First-principles data

* SiO2(101) surface (α-cristobalite) bearing 4.9 OH/nm² as single silanols, reaction O-Mg(C5H5)* + H2O → O-Mg(OH)* + CpH (co-reactant's ligand exchange; following O-H* + MgCp2 → O-Mg(C5H5)* + CpH; the grafted Mg is bonded to one O and one OH of the surface), 1.63 nm² simulation cell: transition-state theory on ωB97M-V//r²SCAN+rVV10 (remark: r2SCAN+rVV10 missed its lab check on barriers; the products lie above the transition state) log10 of the rate constant of crossing the barrier in s⁻¹ (from the adsorbed state, 400 °C) 7.3
* AlCl3 adsorbed on a β-Si3N4(0001) surface terminated with 6.0 OH nm⁻² and 6.0 NH nm⁻², molecular adsorption, coverage 0.67 nm⁻²: r²SCAN+rVV10 (remark: the surface is metastable, as it has a lower form; a bond of the surface opens) net Bader charge on the adsorbate 0.02 e, vacuum level shift on adsorption 0.46 eV
* InGaZnO4 (P2/m), Sn on Ga's site next to interstitial H, with its cations ordered, net spin 1 μB at charge +1 and 0 μB at charge 0, in a metastable form at charge +1: HISS (remark: one charge is never the lowest (negative U); the pair isn't bound at some charges; such values missed their lab check) relaxation energy (charge +1, from the geometry of charge 0) 1.38 eV, relaxation energy (charge 0, from the geometry of charge +1) 2.00 eV
* hydroxyl-terminated m-HfO2(-111) with 2.3 terminal and 2.3 bridging OH groups per nm², etch step *Hf + *OH + HF(g) → *Hf-F + H2O(g) (HF turning OH into H2O), in-plane supercell area: 1.31 nm2: HSE06-D3(BJ)//r²SCAN+rVV10 (remark: not checked against measurements; a barrierless path may exist; a higher saddle may lie on the way; a lower path may exist; the saddle covers only a later part of the step; the saddle covers only part of the step) reverse barrier (from the adsorbed products) 0.04 eV
* bare Ru(0001), surface Ru atom (bonded to 9 Ru, and to Al of the adsorbate; level with the adsorbate-free surface's top heavy atom; one of 3 alike) beside reacted AlMe2Cl (split into CH3Al (on Ru), CH3 (on Ru) and Cl (on Ru)), coverage 0.99 per nm²: r²SCAN on r²SCAN+rVV10 geometries (remark: other products may be lower) Bader charge of Ru (ground state) -0.46 e, Bader charge of Ru (with the core hole, counting its charge) -0.67 e, range of the initial-state Ru 3d5/2 shifts over the like atoms (highest less lowest) 0.06 eV
* cubic BAs (#216), silicon atom occupying a boron lattice site (Si_{B}), +1 charge state, 1 × 10²⁰ defects per cm³, excluding phonon scattering by free carriers: r²SCAN + T-matrix and Boltzmann transport (remark: this method missed its lab check on dopants that give free carriers) lattice thermal conductivity at 200 K 401 W/(m K), lattice thermal conductivity at 400 K 249 W/(m K), lattice thermal conductivity at 600 K 182 W/(m K)
* transition state for inward diffusion of N at IrAl(110) with mixed Al/Ir termination, θ_N = 2.0 atoms/nm², between the lowest energy minima in the depth ranges 0–2.15 Å and 2.15–4.3 Å: rev-vdW-DF2 height of N above the clean surface's top atoms -2.44 Å, distance from N to the nearest Al 1.82 Å, distance from N to the nearest Ir 2.09 Å, Bader charge of N -1.52 e
* wurtzite GaN (P63mc), vacancy of Ga next to interstitial H, charge -1, C1 but nearly Cs symmetry, atom: the defect's H, with 1 N as neighbours: r2SCAN on-site force constant (stiffest axis, with all other atoms held) 37.2 eV/Å², on-site force constant (middle axis, with all other atoms held) 3.89 eV/Å², on-site force constant (softest axis, with all other atoms held) 3.37 eV/Å², harmonic zero-point energy with H less that with D 91 meV
* rock-salt YTe (Fm-3m), r2SCAN structure: r²SCAN+SOC + Boltzmann transport with a constant relaxation time (remark: the same calculation in r2SCAN missed its lab check on Hall coefficients for a constant mean free path; without dispersion, so weakly bound layers or chains may lie too far apart; the lattice has imaginary phonons at 295 K in one or more functionals) ordinary weak-field Hall coefficient at 295 K (negative if electron-like) -2.84 ×10⁻¹⁰ m³/C
* bare TiN(100) surface, reaction [C5H4N]* + RuCp2 → C5H5* + [C5H4N]Ru(C5H5)* (RuCp2 = bis(cyclopentadienyl)ruthenium) at a full inhibitor layer of pyridine (bound by pyridine → C5H4N* + ½ H2; 4.5 per nm²), less one molecule per cell,, surface cell area 1.78 nm², p = 10 Pa: transition-state theory on optB88-vdW//r²SCAN+rVV10 (remark: not checked against measurements; a structure isn't fully relaxed; from a constrained structure, not a true saddle; with estimated vibrations) log10 of the rate constant of the reaction from the adsorbed state in s⁻¹ (250 °C) -49.8
* Cl in place of one Mo atom 4.0 Å below the stepped Mo(321) surface: r²SCAN+rVV10 on rescaled rev-vdW-DF2 geometries (remark: the same calculation in rev-vdW-DF2 missed its lab check on pure metals) substitution energy (Cl taken from gaseous HCl minus ½ H2, Mo returned to solid Mo) 4.09 eV
* pristine W(110), reaction MoF6 → MoF6* (between the inhibitors) at a full inhibitor layer of pyridine (bound by pyridine → C5H4N* + ½ H2; 4.7 per nm²), less one molecule per cell,, surface cell area 1.48 nm², p = 10 Pa: transition-state theory on rev-vdW-DF2//r²SCAN+rVV10 (remark: not checked against measurements; from a constrained structure, not a true saddle; the adsorbed precursor is ionized, so this holds only at about one per cell; the inhibitors move aside, over an unknown barrier; the top may be a constrained point on the way into the layer; with estimated vibrations) log10 of the rate constant of the reaction from the adsorbed state in s⁻¹ (400 °C) 10.7